Calculated properties

CoAlW2O8 (P-1) by r2SCAN+U shifted to the HSE06 gap => calculated offset of the absorption onset above the band gap 0.23 eV, energy at which direct absorption first reaches 10 per micrometre 3.24 eV, α_dir(589 nm) 1.6 per μm, maximum theoretical PV efficiency for a 0.5-micrometer-thick absorber (direct absorption only) 22.4 %
TlCu(BF4)2 (R-3) by r2SCAN => closest B–F contact distance 1.40 Å, closest Cu–F contact distance 2.25 Å, closest Tl–F contact distance 2.93 Å
BaSr2Zn6 (P6/mmm) by r2SCAN => Ba 5p electron count per atom (filled states) 6.0, occupied Ba 5p band centre relative to EF -13.79 eV, Zn 3d electron count per atom (filled states) 10, occupied Zn 3d band centre relative to EF -7.35 eV
YSi2 (yttrium disilicide) (C2/m) by r2SCAN => elastic constant C44 53.3 GPa, elastic constant C55 63.0 GPa, elastic constant C66 80.5 GPa, elastic constant C15 -12.4 GPa, elastic constant C25 5.1 GPa, elastic constant C35 -18.8 GPa